{"formula": "Sr4Mg5La(110) surface", "sg": "P4/mmm", "case": "8.6-Å-thick slab", "xc": "DFT-PBEsol", "electron work function [eV]": 2.90}
{"formula": "Rb2SrZn2Se4", "sg": "C2/m", "xc": "DFT-PBEsol", "mean atomic volume [Å³/atom]": 28.7}